Simulation summary

DD-r2SCAN predicts that Zn_Ga–Cd_Ga in zincblende gallium phosphide [F-43m] (ground-state configuration in each charge state) (remark: not checked against measurements) has a relaxation volume (charge -1, Fermi level at the valence band top) of 8.2 Å³, a relaxation volume (charge -1, Fermi level at the conduction band bottom) of 11.1 Å³, a slope of the formation energy with tensile biaxial strain in the (001) plane (charge -1, Fermi level at the valence band top, minimum over orientations) of -70 meV/%, a slope of the formation energy with tensile biaxial strain in the (001) plane (charge -1, Fermi level at the valence band top, maximum over orientations) of -19 meV/%, a slope of the formation energy with tensile strain under uniaxial stress along [110] (charge -1, Fermi level at the valence band top, minimum over orientations) of -46 meV/% and a slope of the formation energy with tensile strain under uniaxial stress along [110] (charge -1, Fermi level at the valence band top, maximum over orientations) of 28 meV/%.

DD-r2SCAN gives Zr_Sc–F_O in cubic scandium oxide (ground-state configuration in each charge state) (remark: not checked against measurements) a relaxation volume (charge +1, Fermi level at the valence band top) of 5.0 Å³ and a relaxation volume (charge +1, Fermi level at the conduction band bottom) of 6.3 Å³.

HSE gives N on O's site next to a vacancy of La in rhombohedral LaAlO3 [R-3c] (in its lowest form at each charge) (remark: rough, as the host's stress is far from linear; not checked against measurements) a relaxation volume (charge -3, Fermi level at the valence band top) of 2.9 Å³ and a relaxation volume (charge -3, Fermi level at the conduction band bottom) of 7.3 Å³.

r²SCAN gives V_C–N_C in rocksalt tantalum carbide (in the energetically most favorable arrangement on its migration route) (remark: a rival form or path lies close; not checked against measurements) a relaxation volume of -2.6 Å³.